First-principles data

When Al<sub>2</sub>Pd<sub>9</sub>Y [P4/mmm, no. 123] is calculated with DFT (r2SCAN), the nearest-neighbour Pd–Pd distance is 2.70 angstrom, the d<sub>NN</sub>(Pd–Al) is 2.71 angstrom and the d<sub>NN</sub>(Y–Pd) is 2.83 angstrom.
When NiO<sub>8</sub>Pb<sub>2</sub>Pu [Cmmm, no. 65] is calculated with r²SCAN+U, the d<sub>NN</sub>(Pu–O) is 2.01 angstrom, the d<sub>NN</sub>(Ni–O) is 2.09 angstrom and the d<sub>NN</sub>(Pb–O) is 2.13 angstrom.
When BaKO<sub>7</sub>Si<sub>2</sub>Y [P2<sub>1</sub>/c, no. 14] is calculated with DFT (r2SCAN), the d<sub>NN</sub>(Si–O) is 1.61 angstrom, the d<sub>NN</sub>(Y–O) is 2.20 angstrom, the d<sub>NN</sub>(Ba–O) is 2.72 angstrom and the d<sub>NN</sub>(K–O) is 2.77 angstrom.
We ran DFT (r2SCAN) on Pd4Pt2Au3 [C2/m] and found that its d<sub>NN</sub>(Pd–Au) is 2.79 angstrom, its nearest-neighbour Pt–Pt distance is 2.79 angstrom and its d<sub>NN</sub>(Pd–Pt) is 2.80 angstrom.
When CuNaScTe<sub>3</sub> [P2<sub>1</sub>/m, no. 11] is calculated with r²SCAN+rVV10, the d<sub>NN</sub>(Cu–Te) is 2.60 angstrom, the d<sub>NN</sub>(Sc–Te) is 2.88 angstrom and the d<sub>NN</sub>(Na–Te) is 3.18 angstrom.
When Bi<sub>2</sub>TeY<sub>3</sub> [P-3m1, no. 164] is calculated with r²SCAN+rVV10, the d<sub>NN</sub>(Y–Bi) is 3.10 angstrom and the d<sub>NN</sub>(Y–Te) is 3.14 angstrom.
When NSe<sub>3</sub>Te<sub>4</sub>Y<sub>8</sub> [R-3m, no. 166] is calculated with r²SCAN+rVV10, the d<sub>NN</sub>(Y–N) is 2.51 angstrom, the d<sub>NN</sub>(Y–Se) is 2.80 angstrom and the d<sub>NN</sub>(Y–Te) is 3.06 angstrom.
We ran DFT (r2SCAN) on BaBiMgO<sub>6</sub>Sr [F-43m, no. 216] and found that its d<sub>NN</sub>(Mg–O) is 2.05 angstrom, its d<sub>NN</sub>(Bi–O) is 2.07 angstrom, its d<sub>NN</sub>(Ba–O) is 2.92 angstrom and its d<sub>NN</sub>(Sr–O) is 2.92 angstrom.